{"formula": "silver antimonide Ag3Sb", "sg": "Pmmn", "xc": "HISS+SOC", "calculated electronic band gap [eV]": 0.00, "measured": "Ag3Sb (phase not stated): band gap 0 eV (metallic, no gap)"}
{"formula": "sodium silver gallium sulfide NaAgGa2S4", "sg": "I-4", "xc": "r²SCAN+rVV10", "hole effective mass (harmonic mean over directions) [m₀]": 1.728}
{"formula": "InAl2P2N", "sg": "I-4m2", "xc": "DFT-HSE06", "calculated electronic band gap [eV]": 1.10}
{"formula": "InAlGa2O6", "sg": "Cm", "xc": "DFT (LDA)", "volume per atom [Å^3/atom]": 10.9}
{"formula": "In3Al2P2Sb3", "sg": "R3m", "xc": "rev-vdW-DF2", "remark": "doubtful: it includes the strain energy of another functional's geometry", "heat of formation [eV atom⁻¹]": -0.12}
{"formula": "CaPbTeBr2", "sg": "P2/m", "xc": "rVV10", "average electron effective mass [m₀]": 0.32}
{"formula": "AgLiHgSiS4", "sg": "I-4", "xc": "DFT-PBEsol", "lowest zone-center optical phonon frequency (negative if imaginary) [cm-1]": 35.06, "relative permittivity εr (electronic contribution, averaged over directions)": 6.665, "directionally averaged long-wavelength refractive index": 2.582}
{"formula": "magnesium zinc oxide MgZn6O7", "sg": "R3m", "xc": "HLE16", "calculated electronic band gap [eV]": 3.06}